First-principles data

| crystal | symmetry | system | functional | remark | specific surface energy [J/m^2] |
|---|---|---|---|---|---|
| Y5Si3(10-10) | P6_3/mcm, no. 193 | - | r2SCAN | - | 1.39 |
| MgEr2Si2(210) | P4/mbm, no. 127 | - | r2SCAN | - | 1.53 |
| Zn4SeS3(110) | P-43m, no. 215 | - | r2SCAN | - | 0.51 |
| AlTiCu2(331) | Fm-3m, no. 225 | - | r2SCAN | - | 2.06 |
| W3TiN4(100) | Pm-3m, no. 221 | - | r2SCAN | perhaps lowered by a distortion | 0.39 |
| La3Sb5O12(211) | I-43m, no. 217 | - | r2SCAN | - | 0.76 |
| Ca2Ga2Se2S3 | Pbca | (102) surface | r2SCAN | - | 0.42 |
| ZrY5N6(311) | C2/m, no. 12 | - | r2SCAN | - | 1.20 |
| Pb6SrBa(10-11) | R3m, no. 160 | - | r2SCAN | - | 0.41 |
| Fe2ScSi2(011) | Pbcm, no. 57 | - | r2SCAN | - | 1.89 |
| MoTi3N4(100) | Pm-3m, no. 221 | - | r2SCAN | - | 1.34 |
| TiCa6O8(311) | Fm-3m, no. 225 | - | r2SCAN | - | 1.38 |
| FeMn3Si4(02-21) | R3, no. 146 | - | r2SCAN | - | 2.04 |
| Ti3GeO8(011) | C222, no. 21 | - | r2SCAN | - | 0.99 |
| pyrochlore Bi2Sn2O7 | Fd-3m | (210) surface | r2SCAN | may be polar | 1.24 |
| cubic perovskite NbBaO3(210) | Pm-3m, no. 221 | - | r2SCAN | - | 1.46 |
| VZn2 | I4/mmm | (109) surface | r2SCAN | - | 1.66 |
| Sc3Ga4 | Immm | (010) surface | r2SCAN | - | 1.33 |
| Fe3Ge(311) | Fm-3m, no. 225 | - | r2SCAN | - | 1.77 |
| AlGa3N4(001) | Pm, no. 6 | - | r²SCAN+rVV10 | - | 2.11 |
| Sc3YO6(111) | Ia-3, no. 206 | - | r2SCAN | - | 1.07 |
| GaPtZr(10-11) | P-62c, no. 190 | - | r2SCAN | - | 1.85 |
| Hf5BN4 | I4/m | (310) surface | r2SCAN | - | 1.72 |
| pyrochlore lanthanum hafnate(111) | - | - | r2SCAN | may be polar | 1.56 |